With HSE06, we obtain for BaRh2Zn [R-3m] a mean density of states in a window of roughly ±0.4 eV centred on E$_{F}$ of 0.358 states/eV per atom, a G$_{H}$ of 28.20 GPa, a Hill Young's modulus E$_{H}$ of 75.34 GPa, an elastic tensor component C$_{11}$ of 184.2 GPa, an elastic tensor component C$_{12}$ of 77.75 GPa and an elastic tensor component C$_{13}$ of 21.76 GPa.